compound & case & method & remark & result \\
\hline
free pair of neutral molybdenum and xenon atoms & lowest-energy spin-unrestricted solution found & scalar-relativistic CCSD(T) & less sure, as one determinant describes the pair poorly; unlike r2SCAN's & number of unpaired electrons (nα − nβ) at r = 2.2 Å 4 \\
amorphous SiO2 with 4.1 OH per nm² & surface Si atom (bonded to 3 O, and to O of the adsorbate; 1.8 Å below the adsorbate-free surface's top heavy atom) beside the adsorbed product of the step OH* + MeSO3H → O3SMe* + H2O, coverage 0.69 per nm² & r2SCAN on r2SCAN+rVV10 geometries & one small patch, and a learned potential made the glass; the surface is metastable, as it has a lower form; the product may have lower forms & ground-state Bader charge of Si 3.23 e; net Bader charge of the core-ionized silicon atom, core-hole charge included 3.49 e \\